Relaxed structures from a DFT study of Na on Cd's site at the Te core of the 30° Shockley partial in CdTe (F-43m)

They can include metastable forms and reference structures, such as a clean host or a free molecule. Learned potentials proposed many of the starting structures, and made any amorphous part.

The host after the guest has left (288 Cd and 288 Te atoms), relaxed in r2SCAN:
576
Lattice="24.8616 -22.7179 1.0841 23.4425 22.7179 -1.3517 0 0 18.5481" pbc="T T T"
Cd 17.101 11.734 -0.599
Cd 33.178 11.88 -0.633
Te 17.138 14.601 -0.573
Te 27.863 7.082 -0.475
Cd 22.451 7.953 -0.493
Cd 30.518 8.06 -0.531
Te 22.469 10.807 -0.513
Te 30.518 10.889 -0.539
Cd 25.141 11.773 -0.495
Te 25.185 14.618 -0.457
Cd 19.831 15.529 -0.481
Cd 27.86 15.595 -0.482
Te 19.9 18.384 -0.385
Te 27.927 18.433 -0.391
Cd 22.596 19.347 -0.355
Te 22.899 -0.509 -0.061
Te 30.887 -0.495 -0.143
Cd 25.528 0.459 -0.148
Cd 33.494 0.527 -0.14
Te 28.44 -4.263 0.078
Cd 23.047 -3.332 0.13
Cd 31.108 -3.332 0.097
Te 36.635 -4.197 0.188
Cd 20.461 -7.12 0.322
Cd 36.609 -7.083 0.289
Te 20.412 -4.31 0.292
Te 17.792 -8.061 0.547
Te 15.12 -11.788 0.57
Cd 39.347 -3.39 0.603
Cd 12.446 -7.071 0.677
Cd 15.157 -3.29 0.688
Te 9.76 -8.018 0.785
Te 12.47 -4.254 0.79
Cd 7.163 -3.295 0.907
Te 39.604 -0.511 0.926
Te 47.605 -0.524 0.875
Cd 44.958 0.446 0.935
Cd 12.599 0.536 0.918
Te 7.28 -0.456 1.049
Te 15.204 -0.487 1.003
Cd 4.628 0.49 1.103
Te 4.844 3.326 1.309
Te 12.958 3.346 1.323
Cd 7.543 4.281 1.3
Cd 39.948 4.374 1.338
Te 7.632 7.128 1.393
Te 39.921 7.175 1.437
Cd 10.334 8.048 1.44
Cd 15.73 4.165 1.535
Cd 37.247 0.763 1.574
Te 37.244 3.517 1.637
Te 15.711 7.033 1.586
Cd 34.524 8.137 1.642
Cd 13.072 11.796 1.572
Te 18.438 10.786 1.729
Te 34.531 10.949 1.676
Te 21.223 3.253 1.825
Te 23.829 7.051 1.837
Te 31.886 7.123 1.784
Cd 18.414 7.915 1.757
Cd 26.494 8.01 1.843
Te 26.497 10.85 1.823
Cd 21.118 11.735 1.805
Cd 29.165 11.824 1.785
Te 21.167 14.59 1.838
Te 29.198 14.658 1.83
Te 29.29 3.299 1.935
Cd 23.882 4.206 1.913
Cd 31.914 4.3 1.855
Cd 23.848 15.553 1.866
Cd 26.605 19.381 1.937
Te 23.921 18.399 1.958
Te 18.927 -0.528 2.149
Te 26.895 -0.496 2.181
Te 34.877 -0.491 2.191
Cd 29.529 0.477 2.162
Cd 21.543 0.445 2.261
Te 24.417 -4.28 2.448
Te 32.505 -4.242 2.429
Cd 27.069 -3.327 2.391
Te 21.707 -19.444 2.536
Cd 24.388 -18.464 2.453
Cd 27.144 -14.662 2.494
Te 27.175 -11.823 2.539
Cd 29.854 -10.873 2.515
Te 29.857 -8.027 2.493
Cd 24.471 -7.106 2.533
Cd 32.535 -7.099 2.518
Cd 35.196 -3.359 2.469
Te 24.465 -15.632 2.552
Te 35.231 -11.811 2.555
Cd 21.832 -10.887 2.627
Te 21.81 -8.069 2.636
Te 37.955 -8.045 2.619
Cd 19.065 -3.302 2.608
Cd 19.172 -14.634 2.672
Te 19.151 -11.821 2.764
Cd 40.659 -7.171 2.826
Cd 13.774 -10.842 2.9
Cd 16.46 -7.099 2.884
Te 40.715 -4.301 2.92
Te 13.772 -8.029 2.987
Te 16.431 -4.295 3.001
Cd 43.432 -3.388 3.02
Cd 8.427 -7.072 3.113
Cd 11.17 -3.277 3.121
Te 8.482 -4.246 3.213
Te 43.606 -0.538 3.243
Te 11.264 -0.443 3.242
Cd 40.998 0.504 3.252
Te 3.296 -0.493 3.415
Cd 8.626 0.514 3.373
Cd 16.532 0.286 3.496
Cd 0.64 0.456 3.469
Te 8.886 3.347 3.613
Te 41.177 3.308 3.64
Cd 11.617 4.25 3.655
Te 11.666 7.106 3.762
Cd 38.582 8.121 3.769
Te 17.046 3.155 3.854
Cd 14.39 7.95 3.927
Te 14.403 10.829 3.902
Cd 35.845 4.425 3.968
Te 35.892 7.22 3.951
Cd 17.096 11.739 4.04
Cd 33.178 11.879 4.004
Cd 19.755 4.046 4.122
Te 19.756 6.94 4.081
Cd 22.42 7.928 4.148
Cd 30.521 8.06 4.106
Te 22.461 10.788 4.124
Te 30.518 10.888 4.098
Cd 25.132 11.763 4.143
Te 17.137 14.605 4.064
Te 25.276 3.282 4.245
Te 33.274 3.331 4.182
Cd 27.922 4.249 4.246
Te 27.867 7.083 4.162
Te 25.182 14.61 4.181
Cd 19.831 15.53 4.157
Cd 27.857 15.592 4.155
Te 27.928 18.431 4.247
Te 19.899 18.385 4.253
Cd 22.595 19.348 4.282
Te 30.886 -0.495 4.496
Cd 25.536 0.456 4.486
Cd 33.493 0.528 4.499
Te 22.907 -0.503 4.569
Cd 28.379 -18.446 4.716
Te 28.441 -4.262 4.719
Cd 23.032 -3.331 4.75
Cd 31.109 -3.331 4.736
Te 25.696 -19.427 4.764
Te 28.473 -15.606 4.807
Cd 31.159 -14.649 4.796
Te 31.205 -11.8 4.833
Te 33.916 -8.001 4.843
Cd 28.491 -7.103 4.81
Te 36.635 -4.195 4.822
Cd 20.424 -18.453 4.864
Cd 23.149 -14.672 4.88
Te 23.162 -11.845 4.94
Cd 25.834 -10.882 4.862
Cd 33.892 -10.861 4.867
Te 25.823 -8.048 4.852
Cd 36.608 -7.08 4.92
Te 20.397 -4.296 4.922
Te 20.467 -15.628 4.98
Cd 20.461 -7.103 4.951
Cd 17.811 -10.868 5.094
Te 15.121 -11.787 5.206
Te 17.795 -8.059 5.187
Cd 39.348 -3.391 5.24
Cd 12.442 -7.07 5.318
Cd 15.121 -3.226 5.319
Te 9.758 -8.02 5.422
Te 12.458 -4.256 5.429
Cd 7.165 -3.297 5.544
Te 47.605 -0.524 5.513
Te 39.605 -0.511 5.562
Cd 12.668 0.426 5.555
Cd 44.957 0.445 5.572
Te 7.285 -0.457 5.68
Cd 4.631 0.489 5.738
Te 15.256 -0.496 5.819
Te 4.845 3.325 5.944
Cd 7.544 4.28 5.932
Te 12.94 3.281 5.971
Cd 39.947 4.375 5.975
Te 7.628 7.127 6.028
Te 39.921 7.176 6.074
Cd 10.325 8.054 6.072
Cd 37.247 0.763 6.211
Cd 15.713 4.022 6.193
Te 15.718 6.938 6.239
Cd 13.067 11.812 6.202
Te 37.244 3.517 6.274
Cd 34.524 8.137 6.28
Te 34.53 10.948 6.313
Te 31.886 7.122 6.423
Cd 18.395 7.903 6.38
Te 18.432 10.774 6.361
Cd 21.112 11.728 6.438
Cd 29.163 11.822 6.421
Te 21.212 3.203 6.47
Cd 23.855 4.19 6.542
Cd 31.915 4.3 6.493
Te 23.826 7.039 6.468
Cd 26.489 8.003 6.477
Te 26.496 10.845 6.459
Te 21.164 14.585 6.474
Te 29.198 14.656 6.467
Cd 23.846 15.551 6.501
Te 18.888 -0.577 6.628
Te 29.291 3.299 6.575
Te 23.92 18.397 6.594
Cd 26.604 19.381 6.572
Te 26.889 -0.495 6.823
Te 34.878 -0.492 6.828
Cd 29.525 0.476 6.8
Cd 21.47 0.35 6.898
Cd 27.06 -3.326 7.027
Cd 24.388 -18.465 7.091
Cd 27.146 -14.663 7.131
Te 29.859 -8.028 7.13
Te 24.404 -4.27 7.079
Te 32.507 -4.243 7.066
Cd 35.198 -3.361 7.107
Te 21.707 -19.444 7.173
Te 24.467 -15.633 7.19
Te 27.177 -11.825 7.176
Te 35.229 -11.805 7.19
Cd 29.856 -10.874 7.153
Cd 24.466 -7.097 7.17
Cd 32.537 -7.1 7.155
Cd 19.172 -14.632 7.309
Cd 21.831 -10.879 7.263
Te 21.805 -8.06 7.269
Te 37.954 -8.033 7.254
Cd 19.082 -3.267 7.283
Te 19.151 -11.819 7.401
Cd 13.774 -10.844 7.537
Cd 40.661 -7.169 7.465
Cd 16.458 -7.088 7.522
Te 13.773 -8.032 7.622
Te 16.435 -4.293 7.616
Te 40.715 -4.299 7.557
Cd 8.426 -7.074 7.75
Cd 43.432 -3.387 7.657
Cd 11.167 -3.273 7.765
Te 8.481 -4.247 7.853
Te 43.605 -0.537 7.88
Te 11.252 -0.441 7.89
Cd 40.997 0.504 7.889
Cd 8.616 0.512 8.011
Te 3.299 -0.493 8.051
Cd 0.642 0.455 8.105
Te 8.876 3.347 8.251
Te 41.177 3.309 8.277
Cd 11.601 4.256 8.27
Te 11.66 7.111 8.39
Cd 38.582 8.12 8.407
Cd 14.381 7.97 8.519
Te 14.401 10.842 8.527
Te 17.128 3.161 8.56
Cd 35.846 4.424 8.606
Te 35.892 7.22 8.588
Cd 33.178 11.88 8.641
Cd 19.788 4.138 8.738
Te 19.779 7.003 8.713
Cd 30.518 8.06 8.743
Te 30.518 10.889 8.735
Cd 17.101 11.734 8.676
Te 17.138 14.601 8.701
Te 33.275 3.33 8.82
Te 27.863 7.082 8.799
Cd 22.452 7.954 8.781
Te 22.469 10.808 8.761
Cd 25.141 11.774 8.779
Te 25.185 14.618 8.817
Cd 19.831 15.529 8.793
Cd 27.86 15.596 8.792
Cd 17.616 0.289 8.924
Te 25.268 3.284 8.877
Cd 27.916 4.247 8.882
Te 19.9 18.383 8.889
Te 27.927 18.434 8.883
Cd 22.596 19.347 8.919
Te 30.887 -0.495 9.132
Cd 25.524 0.459 9.127
Cd 33.494 0.527 9.134
Te 22.896 -0.509 9.212
Te 25.698 -19.427 9.402
Cd 28.382 -18.446 9.353
Te 28.474 -15.606 9.445
Cd 31.161 -14.65 9.435
Cd 28.491 -7.103 9.445
Te 28.44 -4.262 9.352
Cd 23.048 -3.332 9.404
Cd 31.108 -3.332 9.372
Cd 20.423 -18.453 9.501
Cd 23.148 -14.672 9.515
Te 31.206 -11.801 9.472
Cd 25.834 -10.882 9.497
Cd 33.893 -10.863 9.507
Te 25.823 -8.048 9.484
Te 33.916 -8.003 9.482
Te 36.635 -4.197 9.462
Te 20.466 -15.628 9.616
Te 23.161 -11.844 9.574
Cd 20.46 -7.117 9.596
Cd 36.609 -7.083 9.563
Te 20.411 -4.306 9.566
Cd 17.81 -10.87 9.732
Te 15.12 -11.787 9.844
Te 17.791 -8.06 9.823
Cd 39.347 -3.39 9.878
Cd 12.446 -7.07 9.951
Cd 15.158 -3.288 9.962
Te 9.761 -8.017 10.059
Te 12.471 -4.254 10.063
Te 47.605 -0.525 10.149
Cd 7.163 -3.295 10.181
Te 39.604 -0.511 10.2
Cd 44.958 0.446 10.209
Cd 12.599 0.537 10.191
Te 7.282 -0.455 10.323
Te 15.207 -0.483 10.264
Cd 4.629 0.489 10.377
Te 4.845 3.325 10.583
Te 12.958 3.347 10.597
Cd 7.544 4.281 10.574
Cd 39.948 4.375 10.612
Te 7.632 7.128 10.667
Te 39.921 7.175 10.711
Cd 10.334 8.048 10.714
Cd 37.246 0.763 10.848
Cd 15.73 4.165 10.808
Cd 13.072 11.796 10.846
Te 37.244 3.517 10.911
Te 15.711 7.033 10.86
Cd 34.524 8.138 10.916
Te 34.531 10.949 10.95
Cd 18.414 7.914 11.031
Te 18.438 10.785 11.003
Te 21.223 3.254 11.099
Cd 31.914 4.301 11.129
Te 23.829 7.051 11.111
Te 31.886 7.123 11.058
Cd 26.494 8.01 11.117
Te 26.498 10.85 11.097
Cd 21.118 11.735 11.079
Cd 29.165 11.824 11.059
Te 21.167 14.59 11.113
Te 29.198 14.658 11.104
Cd 23.848 15.553 11.14
Te 29.29 3.299 11.209
Cd 23.882 4.207 11.187
Te 23.921 18.399 11.232
Cd 26.605 19.381 11.211
Te 18.924 -0.524 11.438
Cd 29.527 0.477 11.435
Te 26.893 -0.496 11.455
Te 34.877 -0.491 11.465
Cd 21.543 0.446 11.535
Cd 24.388 -18.464 11.727
Te 24.416 -4.279 11.722
Te 32.505 -4.242 11.703
Cd 35.196 -3.359 11.743
Cd 27.069 -3.326 11.665
Te 21.707 -19.444 11.81
Te 24.465 -15.632 11.826
Cd 27.144 -14.662 11.768
Te 27.176 -11.823 11.813
Te 35.231 -11.811 11.829
Cd 29.854 -10.873 11.789
Te 29.857 -8.027 11.767
Cd 24.471 -7.106 11.807
Cd 32.535 -7.099 11.792
Cd 19.172 -14.633 11.946
Cd 21.832 -10.886 11.901
Te 21.81 -8.068 11.909
Te 37.955 -8.044 11.893
Cd 19.064 -3.301 11.884
Te 19.152 -11.821 12.038
Cd 40.659 -7.171 12.1
Cd 13.774 -10.842 12.174
Cd 16.459 -7.096 12.159
Te 40.715 -4.301 12.194
Te 13.772 -8.029 12.261
Te 16.429 -4.292 12.276
Cd 43.432 -3.388 12.294
Cd 8.427 -7.073 12.387
Cd 11.17 -3.278 12.394
Te 8.481 -4.246 12.487
Te 43.606 -0.538 12.517
Te 11.268 -0.444 12.516
Cd 40.997 0.504 12.526
Cd 8.63 0.513 12.647
Te 3.296 -0.493 12.689
Cd 0.64 0.456 12.743
Cd 16.51 0.288 12.764
Te 8.886 3.346 12.887
Te 41.177 3.308 12.914
Cd 11.617 4.251 12.929
Te 11.666 7.107 13.036
Cd 38.582 8.121 13.043
Te 17.044 3.154 13.127
Cd 35.845 4.425 13.242
Te 35.892 7.22 13.225
Cd 14.39 7.95 13.2
Te 14.403 10.829 13.176
Cd 17.096 11.739 13.314
Cd 33.178 11.879 13.278
Te 17.137 14.605 13.338
Cd 19.755 4.044 13.395
Te 19.756 6.938 13.355
Te 27.867 7.083 13.436
Cd 22.419 7.928 13.422
Cd 30.521 8.06 13.381
Te 22.46 10.788 13.398
Te 30.518 10.888 13.372
Cd 25.132 11.763 13.417
Cd 19.831 15.53 13.431
Cd 27.857 15.592 13.429
Te 25.276 3.282 13.519
Te 33.274 3.331 13.456
Cd 27.921 4.249 13.521
Te 25.182 14.61 13.455
Te 19.899 18.385 13.527
Te 27.928 18.431 13.521
Cd 22.595 19.348 13.556
Te 22.905 -0.503 13.844
Te 30.885 -0.495 13.769
Cd 25.534 0.456 13.76
Cd 33.492 0.528 13.772
Te 25.696 -19.427 14.038
Cd 28.38 -18.446 13.99
Te 28.441 -4.262 13.993
Cd 23.031 -3.33 14.024
Cd 31.109 -3.331 14.01
Cd 20.424 -18.453 14.138
Te 28.473 -15.606 14.081
Cd 31.16 -14.649 14.07
Te 31.205 -11.8 14.107
Cd 25.834 -10.882 14.136
Cd 33.892 -10.862 14.141
Te 25.822 -8.048 14.126
Te 33.916 -8.002 14.117
Cd 28.491 -7.103 14.083
Te 36.635 -4.195 14.096
Cd 23.149 -14.673 14.153
Te 23.162 -11.845 14.213
Cd 20.46 -7.102 14.225
Cd 36.608 -7.08 14.194
Te 20.397 -4.297 14.196
Te 20.467 -15.629 14.254
Cd 17.81 -10.868 14.368
Te 15.121 -11.787 14.48
Te 17.794 -8.058 14.46
Cd 39.348 -3.391 14.514
Cd 12.442 -7.071 14.592
Cd 15.118 -3.224 14.594
Te 9.758 -8.02 14.696
Te 12.456 -4.257 14.703
Cd 7.166 -3.297 14.818
Te 39.605 -0.511 14.836
Te 47.605 -0.524 14.787
Cd 12.667 0.426 14.832
Cd 44.957 0.445 14.846
Te 7.286 -0.457 14.954
Cd 4.632 0.489 15.011
Te 15.255 -0.493 15.097
Te 4.845 3.325 15.218
Te 12.939 3.282 15.245
Cd 7.544 4.279 15.206
Cd 39.947 4.375 15.249
Te 7.628 7.127 15.302
Te 39.921 7.176 15.348
Cd 10.326 8.054 15.347
Cd 37.247 0.763 15.484
Te 37.244 3.517 15.548
Cd 15.712 4.022 15.466
Te 15.717 6.938 15.513
Cd 13.067 11.812 15.476
Cd 34.523 8.137 15.554
Te 18.432 10.774 15.635
Te 34.53 10.948 15.587
Te 21.211 3.203 15.744
Te 23.825 7.039 15.742
Te 31.885 7.122 15.697
Cd 18.394 7.903 15.654
Te 26.496 10.845 15.733
Cd 21.112 11.728 15.712
Cd 29.163 11.822 15.695
Te 21.164 14.585 15.748
Te 29.197 14.656 15.741
Te 29.291 3.298 15.849
Cd 23.854 4.19 15.816
Cd 31.915 4.3 15.767
Cd 26.489 8.003 15.751
Cd 23.846 15.551 15.776
Cd 26.604 19.381 15.847
Te 18.888 -0.578 15.904
Te 23.92 18.397 15.868
Te 26.89 -0.495 16.097
Te 34.878 -0.492 16.101
Cd 29.525 0.475 16.074
Cd 21.47 0.351 16.176
Te 32.507 -4.243 16.34
Cd 27.06 -3.327 16.301
Te 21.707 -19.444 16.447
Cd 24.388 -18.465 16.365
Cd 27.145 -14.663 16.405
Cd 29.855 -10.874 16.427
Te 29.859 -8.028 16.404
Cd 24.466 -7.096 16.444
Cd 32.537 -7.1 16.429
Te 24.404 -4.27 16.353
Cd 35.198 -3.361 16.381
Te 24.466 -15.633 16.464
Te 27.177 -11.825 16.45
Te 35.229 -11.805 16.464
Cd 21.831 -10.88 16.537
Te 21.805 -8.062 16.542
Te 37.954 -8.033 16.528
Cd 19.172 -14.632 16.583
Cd 19.082 -3.268 16.558
Te 19.151 -11.819 16.674
Cd 40.661 -7.169 16.739
Cd 13.773 -10.845 16.811
Cd 16.457 -7.088 16.796
Te 40.715 -4.299 16.831
Te 13.773 -8.033 16.897
Te 16.435 -4.294 16.89
Cd 43.432 -3.387 16.931
Cd 8.426 -7.074 17.024
Cd 11.167 -3.273 17.04
Te 8.48 -4.247 17.127
Te 43.605 -0.537 17.154
Te 11.251 -0.441 17.166
Cd 40.997 0.504 17.163
Te 3.299 -0.492 17.324
Cd 8.616 0.513 17.286
Cd 0.642 0.456 17.379
Te 8.875 3.347 17.525
Cd 11.601 4.256 17.544
Te 41.177 3.309 17.55
Te 11.66 7.111 17.665
Cd 38.582 8.12 17.681
Te 17.126 3.162 17.834
Cd 14.381 7.97 17.792
Te 14.401 10.842 17.801
Cd 35.846 4.424 17.879
Te 35.892 7.22 17.862
Cd 19.786 4.137 18.012
Te 19.778 7.002 17.988
Te 33.275 3.33 18.093
Cd 17.593 0.287 18.189
Te 25.268 3.283 18.151
Cd 27.915 4.248 18.156
Cd 28.382 -18.446 18.627
Te 25.698 -19.427 18.676
Te 28.474 -15.606 18.719
Cd 31.161 -14.65 18.709
Te 31.205 -11.801 18.746
Cd 28.491 -7.103 18.719
Cd 20.423 -18.453 18.775
Cd 23.148 -14.672 18.789
Te 23.161 -11.844 18.848
Cd 25.833 -10.882 18.771
Cd 33.893 -10.863 18.781
Te 25.822 -8.048 18.758
Te 33.916 -8.003 18.756
Te 20.466 -15.628 18.89
Cd 17.81 -10.871 19.006
